Simulation summary

[SevenNet-l3i5 (machine-learned potential)] SnSi3C4 (space group Amm2, no. 38) (remark: without LO-TO splitting): highest phonon wavenumber at q = 0 (without LO–TO splitting) = 806 cm⁻¹
[r2SCAN] InGaSb2 (space group C222): E_form = 0.02 eV per atom